Calculated properties

Nb4N3 in I4/mmm, O interstitial, lowest-energy site, O referenced to gas-phase O2
functional: PBEsol on rescaled r2SCAN geometries
remark: not checked against measurements; the lowest interstitial has a host atom off its site, which may take a high barrier to reach; in the undisturbed crystal it would dissolve less, bind to vacancies more strongly and perhaps move faster
solution energy (without zero-point energy): -2.67 eV
solution energy (with zero-point energy from r2SCAN): -2.65 eV

reaction of Si(OH)2(OSiH3)(CH2NH2) with H2O in water to give Si(OH)3(CH2NH2) and SiH3(OH), 1 M undissociated species in pure water, implicit solvent only
functional: ωB97M-V/C-PCM//B3LYP-D4
remark: checked against only a few measurements
Gibbs energy of reaction at 25 °C: 7.7 kJ/mol

the gas-phase ligand exchange Si(CH3)(OCH3)3 + Al(CH3)3 → Si(CH3)2(OCH3)2 + Al(CH3O)(CH3)2
functional: PBE0-D3(BJ)//ωB97X-D3(BJ)
remark: not checked against measurements
activation enthalpy at 298 K (from separated reactants, singlet path): 22.6 kJ/mol

a single Hf adatom on Al(110)
functional: r2SCAN+rVV10
remark: this method missed its lab check on barriers; a lower route may have been missed; the adatom is metastable, as it's lower once it enters or rearranges the surface; it may sink or react before it hops
hopping diffusion barrier in the easiest direction: 2.300 eV

In2O3 (amorphous), O atom (bonded to 4 In; 2.87 Å from the defect) at an O vacancy holding two H (charge 0; as two H on metals; the missing O was bonded to 3 In; nearest metals In at 2.2 Å, In at 2.3 Å, In at 2.4 Å, In at 3.2 Å and In at 3.2 Å)
functional: HSE06 on r2SCAN geometries
remark: such values missed their lab check; a learned potential made the glass
quadrupole coupling C_Q of ¹⁷O: 1.65 MHz

Ta2AlC in P63/mmc, diffusion of interstitial Sn
functional: optB86b-vdW on r2SCAN geometries
remark: not checked against measurements
migration barrier (within the (001) plane): 1.07 eV
upper bound on the migration barrier (in all three dimensions): 10.44 eV
solution energy at the highest saddle (against bulk Sn): 3.75 eV

initially bare NbN(100), after replacing 2.6 N per nm² by 3 Cl each, removal of one surface atom as NbCl(g), 0.78 nm² cell
functional: r2SCAN+rVV10
remark: not checked against measurements; an upper bound
removal energy (at the easiest site found, with any ligands taken from the surface): 7.26 eV

amorphous GaZnO_x (Ga/Zn = 1/5), O atom (neighbours Zn at 1.82 Å (which has 3 O), Zn at 2.00 Å (4 O), Zn at 2.06 Å (4 O), Zn at 2.16 Å (4 O); 2.46 Å from the defect) at an O vacancy (charge +2; the missing O was bonded to 4 Zn; nearest metals Zn at 2.1 Å, Zn at 2.3 Å, Zn at 2.3 Å, Zn at 2.4 Å and Zn at 2.9 Å)
functional: r2SCAN with a full core hole
remark: such values missed their lab check; a learned potential made the glass
shift of the onset of the O K-edge absorption (relative to the same atom without the defect): -0.45 eV
shift of the centroid of the O K-edge absorption (relative to the same atom without the defect): 0.02 eV

the aqueous oxidation of the Si-H bond of Si(SiH3)2(OH)-H (a cluster model of silicon) by H2O2 with HCl, 3 further explicit waters, etchant at 1 mol/L, its parts already together, multistep oxidation
functional: r2SCAN-D4/SMD//B3LYP-D4
remark: this method missed its lab check
Gibbs energy of the reactant complex relative to the separated reactants (25 °C): 16.5 kJ/mol
Gibbs energy of the first transition state relative to the separated reactants (Si-O forms and H transfer, 25 °C): 42.2 kJ/mol
Gibbs energy of the first intermediate relative to the separated reactants (adduct, 25 °C): 45.3 kJ/mol
Gibbs energy of the second transition state relative to the separated reactants (H transfer, 25 °C): 48.1 kJ/mol
Gibbs energy of the second intermediate relative to the separated reactants (adduct, 25 °C): 42.3 kJ/mol
Gibbs energy of the third transition state relative to the separated reactants (H-O forms, Si-H breaks, O-O breaks and 3 H transfers, 25 °C): 69.8 kJ/mol

tetragonal (P42/nmc) Hf0.75Zr0.25O2 with Y on 12.5% of the cation sites and compensating vacancies on 3.12% of the O sites, stress-free, one quasi-random Hf21Zr7Y4O62 cell
functional: DFT (PBEsol)
remark: the same calculation in r2SCAN+rVV10 missed its lab check
mean static permittivity (at fixed strain): 37.3
lowest principal static permittivity (at fixed strain): 26.4
middle principal static permittivity (at fixed strain): 38.8
highest principal static permittivity (at fixed strain): 46.7

amorphous In-Zn oxide (In:Zn = 2:1), In atom (bonded to 5 O; 2.97 Å from the defect) at two interstitial H from a split H2 (charge 0; as one H on metal and a hydroxyl; the metals nearest to either H are Zn at 1.6 Å, Zn at 1.7 Å, In at 2.6 Å, Zn at 2.6 Å and In at 2.6 Å)
functional: HSE06 on r2SCAN geometries
remark: such values missed their lab check, which had only other elements; a learned potential made the glass
quadrupole coupling C_Q of ¹¹⁵In: -234 MHz

In on Al's site near the interface of Al2O3 on As-terminated In0.5Ga0.5As(001), d = 0.4 Å from interface 1 (upper As-terminated In0.5Ga0.5As(001)/a-Al2O3 interface) into amorphous Al2O3, coordinated by 4 O
functional: HISS
remark: one site in one model; includes a wider rearrangement of the stack; not converged with the cell's size; the same calculation in HSE06 missed its lab check
effective correlation energy U (charge -1): -0.78 eV

low-density amorphous structure of InGaZnO4 at 5.24 grams per cubic centimetre, O atom (bonded to 2 In and 1 Zn; 2.62 Å from the defect) at interstitial H (charge -1; as a hydroxyl; nearest metals Zn at 2.5 Å, Zn at 2.6 Å, In at 2.8 Å, Ga at 2.9 Å and Zn at 3.1 Å)
functional: HSE06 on r2SCAN geometries
remark: such values missed their lab check; a learned potential made the glass; the structure isn't a minimum in HSE06; metals trap two of the electrons, and in HSE06 such forms are almost never as stable as charge +1
quadrupole coupling C_Q of ¹⁷O: 4.99 MHz

copper dialuminide (CuAl2) in I4/mcm, randomly distributed substitutional Ir on Cu sites, defect-to-lattice-site ratio 2.9:100, corresponding to 9% of the copper positions
functional: DFT (PBEsol)
root-mean-square displacement of the atoms from their lattice sites: 0.05 Å
largest principal strain against the perfect crystal at equal volume (in any cell, uncertain by up to 2 points): 0.6 %

boron nitride (BN) in F-43m, native B interstitial, total spin moment of 1 μB in the +2 charge state and 0 μB in the +1 charge state
functional: HISS
remark: one charge is never the lowest (negative U); one vibration describes it poorly; such barriers missed their lab check, and real ones can be far lower
classical capture barrier from the configuration-coordinate curves (hole capture at charge +1): 0.03 eV

hydroxylated monoclinic HfO2(-111), with 2.3 terminal OH and 2.3 bridging OH per nm², reaction O-H* + W(NtBu)2(NMe2)2 → O-W(NtBu)2(NMe2)* + HNMe2 (first ligand exchange), 1.31 nm² cell
functional: RPBE//r2SCAN+rVV10
remark: r2SCAN+rVV10 missed its lab check on barriers; a lower path may exist
activation barrier (from the adsorbed state): 0.08 eV
transition-state energy (relative to the separated reactants): 2.17 eV
reverse barrier (from the adsorbed products): 0.05 eV